Task: estimate the HSE06 result for a near-interface Ga vacancy, Al2O3 on (0001) GaN (0.8 Å from the Al2O3/Ga-face GaN(0001) interface (interface 1), on the GaN side) (remark: one site in one model; the defect moves or rebonds away from this site; includes a wider rearrangement of the stack; this method missed its lab check).
Answer: trap energy E_T − E_V for the +4/+3 transition, with respect to the GaN valence band 0.22 eV, trap energy E_T − E_V for the +3/+2 transition, with respect to the GaN valence band 1.57 eV, trap energy E_T − E_V for the +2/-1 transition, with respect to the GaN valence band 1.67 eV and trap energy E_T − E_V for the +2/-2 transition, with respect to the GaN valence band 1.67 eV